DFT results

the (10-10) 180° domain boundary of R3c LiTaO<sub>3</sub> (the X wall) was studied in r2SCAN meta-GGA, where its δ<sub>DW</sub> (2ξ of tanh profile) equals 2.2 Å.
A free-standing 1.26 nm diameter [110] nanowire of MoSi2 (I4/mmm) (42 atoms per repeat, as Mo14Si28) was studied in r2SCAN meta-GGA, where its N<sub>broken</sub>/N<sub>bulk</sub> for bonds no longer than 3.13 Å in the ideal cut equals 20 % and its undercoordinated atom fraction (as cut, before relaxation) equals 64 %.
Within optB88-vdW//rev-vdW-DF2, the reaction C2H6* → 2 CH3* on Si-terminated C54-TiSi2(111) (remark: the same calculation in rev-vdW-DF2 missed its lab check) is found to have an activation energy (E<sub>a</sub>) relative to the adsorbed reactant state of 2.59 eV and a TS energy vs. gas-phase reactant of 2.32 eV.
An ordered monolayer of the carboxylic acid C7H6O2 (R-COOH → RCOO* + H*, R = phenyl, H* on a surface anion) on bare monoclinic ZrO2(-111) (4.51 molecules per nm², 2 per cell) was studied in optB88-vdW on rev-vdW-DF2 geometries (remark: this kind of calculation missed its lab check; such changes were mostly too negative), where its surface-dipole contribution to the work function change on coating (vacuum-level step, no band bending) equals -1.84 eV.
Within PBE0-D3(BJ), gaseous MnCp(CO)2(PEt3) is found to have a permanent electric dipole moment of 4.24 D, a HOMO level of -5.80 eV, a calculated HOMO-LUMO energy gap of 5.41 eV, an E<sub>ZPE</sub> of 801.4 kJ mol⁻¹, an entropy at 298 K and standard pressure of 591 J/(mol K) and an ω of the strongest IR band (harmonic) of 1994 cm⁻¹.
The band of the O-H stretch of hydrogen-bonded OH2 bonded to Al (the 5th highest in wavenumber of 6 such; one mode per cell) on AlN(0001) covered by 3/4 ML OH + 1/4 ML H<sub>2</sub>O at Al atop sites (1.0 nm² cell) was studied in r2SCAN+rVV10 (remark: the slab has an unscreened polarization field; noisy force constants), where its harmonic normal-mode frequency equals 2664 cm⁻¹ and its harmonic freq. (deuterated, H → D) equals 1952 cm⁻¹.
Within r2SCAN meta-GGA, hafnium-doped zinc blende Al<sub>0.75</sub>Sc<sub>0.25</sub>N, 12.5% of cation sites, with vacancy compensation on 4.17% of cation sites (stress-free, one quasi-random Al28Sc12Hf6N48 cell) (remark: the same calculation in HSE06 missed its lab check) is found to have a calculated energy gap (counting any defect levels) of 1.98 eV.
Within a collision-limit estimate on r2SCAN-D4//PBE0-D3(BJ), the gas-phase reaction TiCl4(thf) → TiCl4 + THF (thf: tetrahydrofuran) (remark: not checked against measurements; at the collision or kT/h limit) is found to have a common logarithm of an upper bound on the high-pressure-limit rate constant in s⁻¹ at 300 °C of 13.1.
Within RPBE//rev-vdW-DF2, the reaction Ru(PhEt)(chd)* → Ru(cyclo[CH2CHCHCHCHCH])(PhEt)* + H* on Ru(0001) precovered with 5.0 H per nm² (1.59 nm² cell, PhEt: ethylbenzene, chd: 1,3-cyclohexadiene) (remark: the search may have missed a lower arrangement of the layer; the reactant is unbound in this method, so this means little) is found to have an activation energy (E<sub>a</sub>) relative to the adsorbed reactant state of 0.79 eV.
a single Al impurity atom in glassy SiO<sub>2</sub> with 1 OH group to 6 Si (charge +1, mean over cells) was studied in r2SCAN meta-GGA (remark: the glass is a bond-switching model), where its Bader charge of aluminum (Al) at the beginning of the diffusion hop equals 2.54 e, its total magnetic moment in the initial state of migration equals 0 μ_B, its d<sub>min</sub>(Al–X), X = any atom, migration initial state equals 1.60 Å and its elastic strain energy of the glass network at the start of migration equals 7.22 eV.
Within optB88-vdW//rev-vdW-DF2, NHNH adsorbed on Ni(111) (remark: the same calculation in rev-vdW-DF2 missed its lab check) is found to have a ΔE<sub>ads</sub> (negative for stable adsorption) of -1.87 eV and a formation energy relative to NH<sub>3</sub>(g) and H<sub>2</sub>(g) of 1.31 eV.
Within optB88-vdW//rev-vdW-DF2, the reaction AlH(iPr-amd)* → Al(iPr-amd)* + H* on Al-terminated θ-CuAl2(001) (iPr-amd: N,N'-diisopropylacetamidinate) (remark: this method puts whole depositions too far uphill) is found to have a reaction energy with each species adsorbed separately of 0.45 eV.
the cleavage of the Si-N bond in Si(NH<sub>2</sub>)<sub>2</sub>F-NHSiH<sub>3</sub> (a Si3N4 model cluster) by aqueous F⁻ (3 further explicit waters, etchant at 1 mol/L, associative path) was studied in DLPNO-CCSD(T)/CBS//B3LYP-D4 plus ωB97M-V/SMD solvation (remark: this method missed its lab check; the change with temperature is unreliable; ωB97M-V's Si-N barriers are far below those from measured etch rates), where its log10 of the reaction rate per bond in 1/s from the Eyring equation at 80 °C with 1 M etchant equals -0.5.
A surface Si atom (bonded to H and 3 Si; 0.9 Å below the adsorbate-free surface's top heavy atom) beside reacted F2 (split into 2 × F (on Si)) on H-terminated Si(111) (one H per top-layer Si atom) (coverage 0.87 per nm²) was studied in r2SCAN+rVV10 (remark: other products may be lower), where its Si–H bond length equals 1.50 Å, its d<sub>min</sub>(Si–Si) equals 2.31 Å and its largest bonded Si–Si distance equals 2.33 Å.
MoCl5 adsorbed on a full inhibitor layer of aniline (bound by aniline + OH* → C6H6N* + H2O; 4.5 per nm²), less one molecule per cell, on amorphous Al2O3 with 7.2 OH per nm² (1.11 nm² cell) was studied in transition-state theory on rev-vdW-DF2//r2SCAN+rVV10 (remark: not checked against measurements; one patch of a glass that a learned potential made; the adsorbed precursor has a lower state, perhaps behind a barrier; the slab has a lower form; with estimated vibrations), where its Arrhenius activation energy E<sub>a</sub>,des for desorption of the intact molecule, T = 400 °C equals 0.47 eV, its base-10 logarithm of the rate constant for desorption of the intact molecule in s⁻¹ at 250 °C equals 12.0 and its base-10 logarithm of the rate constant for desorption of the intact molecule in s⁻¹ at 400 °C equals 13.0.
An O atom (bonded to 2 In and 2 Zn; 3.26 Å from the defect) at interstitial H (charge +1; as a hydroxyl; nearest metals Zn at 2.3 Å, Zn at 2.5 Å, In at 2.5 Å, In at 2.7 Å and In at 2.9 Å) in amorphous multicomponent oxide with In, Ga and Zn cations in a mole ratio of 5:1:6 was studied in r2SCAN meta-GGA (remark: not checked against measurements; a learned potential made the glass; without the cell's charged background, about 0.2 eV higher per unit of positive charge; with the core hole its sign may differ), where its ΔE<sub>B</sub>(O 1s, initial state) with respect to the pristine-film O average equals 0.03 eV and its initial-state chemical shift of the O 1s XPS binding energy from the same atom's defect-free value equals 0.12 eV.